Computed values

Calculations on a neutral As interstitial in TlMnAsI6 [P312] (27-atom supercell, elemental reference states) with PBEsol yield a formation enthalpy of 0.87 eV.

Calculations on a neutral Zn vacancy in Fr2ZnTe2 [C2/c] (30-atom cell, from the pure elements) with HSE06 yield a formation enthalpy of 2.98 eV.

Calculations on a neutral S-on-Se antisite (site 1 of 2) in Mo2S3Se [R3m] (36-atom supercell, elemental reference states) with rVV10 yield a formation enthalpy of -0.64 eV.

With LDA, we obtain for a neutral In interstitial in InGa5P3Sb3 [P1] (24-atom cell, from the pure elements) (remark: doubtful: it includes the strain energy of another functional's geometry) a formation enthalpy of 1.68 eV.

Calculations on a neutral Cu-on-Ag antisite (next to 6 Ag, 2 Al and 4 Cu) in Ag2CuAl2 [Imm2] (35-atom cell, from the pure elements) with PBEsol yield a formation enthalpy of 0.20 eV.

Calculations on a neutral O interstitial in Mg2Rh [Cmcm] (supercell of 36 atoms, under magnesium-rich conditions) with r2SCAN+D3(BJ)-ATM (remark: doubtful: it includes the strain energy of another functional's geometry) yield a formation enthalpy of -3.06 eV.

With r2SCAN+D3(BJ)-ATM, we obtain for a neutral missing Cu atom in ScCu2O4 [I41/a] (28-atom supercell, elemental reference states) (remark: doubtful: it includes the strain energy of another functional's geometry) a formation enthalpy of 2.70 eV.

With HSE06, we obtain for a neutral missing Si atom (next to 2 Ir and 7 Ti) in Ti3Ir2Si3 [Cmcm] (48-atom supercell, elemental reference states) (remark: doubtful: it includes the strain energy of another functional's geometry) a formation enthalpy of 3.97 eV.

With PET-OMAD-S (machine-learned potential), we obtain for a neutral missing Cu atom in Ti2Rh9Cu [P4/mmm] (48-atom supercell, elemental reference states) a formation enthalpy of 1.68 eV.

With PET-OMat-S (machine-learned potential), we obtain for a neutral missing Ag atom in Ba3MgAg2 [P4/mmm] (24-atom supercell, elemental reference states) a formation enthalpy of 0.56 eV.

Calculations on a neutral missing Se atom (next to 3 Ge and 3 Sn) in Sn2GeSeTe2 [P3m1] (48-atom supercell, elemental reference states) with PET-MAD-S 1.6 (machine-learned potential) yield a formation enthalpy of 1.95 eV.

With r2SCAN, we obtain for a neutral Ar interstitial in Sr2Ta5O9 [P4/mmm] (32-atom supercell, elemental reference states) a formation enthalpy of 6.66 eV.

With PBEsol, we obtain for a neutral Sr-on-Al antisite in SrAl2S4 [Cccm] (28-atom cell, from the pure elements) a formation enthalpy of 1.08 eV.

With SevenNet-0+D3(BJ) (machine-learned potential), we obtain for a neutral missing S atom (site 2 of 3) in In2Ga2S3Se [R3m] (32-atom supercell, elemental reference states) a formation enthalpy of 1.98 eV.

Calculations on a neutral missing S atom (site 1 of 4) in TiMo3S8 [Pmm2] (24-atom supercell, elemental reference states) with HSE06+D3(BJ) (remark: doubtful: it includes the strain energy of another functional's geometry) yield a formation enthalpy of 2.93 eV.

Calculations on a neutral Au vacancy (site 2 of 2) in AuBiO2 [C2/m] (32-atom cell, from the pure elements) with r2SCAN+D3(BJ)-ATM (remark: doubtful: it includes the strain energy of another functional's geometry) yield a formation enthalpy of 0.99 eV.

Calculations on a neutral Ta-on-Ni antisite in TaNi3 [P63/mmc] (supercell of 24 atoms, under nickel-rich conditions) with HSE06 (remark: doubtful: it includes the strain energy of another functional's geometry) yield a formation enthalpy of 3.04 eV.

With HSE06, we obtain for a neutral missing Mo atom in Nb3MoN4 [P-6m2] (32-atom supercell, elemental reference states) (remark: doubtful: it includes the strain energy of another functional's geometry) a formation enthalpy of -0.23 eV.

With mBEEF, we obtain for a neutral C interstitial in Pt2NiAgCu8 [P2/m] (24-atom supercell, elemental reference states) (remark: doubtful: it includes the strain energy of another functional's geometry) a formation enthalpy of 1.50 eV.

Calculations on a neutral Bi vacancy (next to 3 P and 3 S) in Bi3PS3 [P21/m] (28-atom cell, from the pure elements) with optB88-vdW (remark: doubtful: it includes the strain energy of another functional's geometry) yield a formation enthalpy of 3.12 eV.

Calculations on a neutral missing Al atom (site 2 of 6) in Al6NP4As [Pm] (24-atom supercell, elemental reference states) with HSE06 (remark: doubtful: it includes the strain energy of another functional's geometry) yield a formation enthalpy of 4.48 eV.

With SevenNet-0 (machine-learned potential), we obtain for a neutral missing Cd atom (site 5 of 7) in Cd7STe6 [R3m] (42-atom supercell, elemental reference states) a formation enthalpy of 2.07 eV.

With PET-OMAD-S (machine-learned potential), we obtain for a neutral missing Zr atom in HfZrZn4 [F-43m] (24-atom supercell, elemental reference states) a formation enthalpy of 2.31 eV.

Calculations on a neutral Sb-on-In antisite in Ni6In2BiSb [P-6m2] (30-atom supercell, elemental reference states) with LDA (remark: doubtful: it includes the strain energy of another functional's geometry) yield a formation enthalpy of -0.36 eV.

With MACE-MPA-0 (machine-learned potential), we obtain for a neutral missing Cu atom (site 5 of 7) in Cu14ZnSn [Amm2] (48-atom supercell, elemental reference states) a formation enthalpy of 1.16 eV.

Calculations on a neutral V vacancy (site 1 of 2) in MgV2HfO6 [R3] (40-atom cell, from the pure elements) with r2SCAN+D3(BJ)-ATM yield a formation enthalpy of 3.05 eV.

With rev-vdW-DF2, we obtain for a neutral F interstitial in Nb2WMoSe8 [P-6m2] (36-atom supercell, elemental reference states) (remark: doubtful: it includes the strain energy of another functional's geometry) a formation enthalpy of -0.90 eV.

With SevenNet-l3i5 (machine-learned potential), we obtain for a neutral missing Al atom (next to 4 Co, 3 Cu and 1 Ru) in RuCo2CuAl4 [R-3m] (32-atom supercell, elemental reference states) a formation enthalpy of 2.68 eV.

With r2SCAN+SOC, we obtain for a neutral La-on-In antisite in LaRhIn [P31m] (27-atom cell, from the pure elements) a formation enthalpy of 0.46 eV.

With r2SCAN+D3(BJ), we obtain for a neutral N vacancy (site 4 of 5) in TaNb3VN5 [P3m1] (40-atom cell, from the pure elements) a formation enthalpy of 5.01 eV.

Calculations on a neutral Zn-on-Mg antisite (next to 4 S) in Mg3Zn3S5Se [Cm] (36-atom supercell, elemental reference states) with SevenNet-0 (machine-learned potential) yield a formation enthalpy of 1.25 eV.

With rev-vdW-DF2, we obtain for a neutral S-on-W antisite (site 1 of 2) in NbW2MoS8 [Pmm2] (24-atom supercell, elemental reference states) a formation enthalpy of 5.40 eV.